Tb3ReB7 (Cmcm) was studied in r2SCAN meta-GGA, where its intraband plasma frequency equals 1.80 eV, its √⟨v_F²⟩ equals 2.09 ×10⁵ m/s, its product of electrical resistivity ρ and carrier mean free path λ equals 36.2 ×10⁻¹⁶ Ω m², its lowest plasma frequency ω_p equals 1.54 eV, its maximum plasma frequency equals 2.13 eV and its ρλ product along the best axis equals 27.5 ×10⁻¹⁶ Ω m².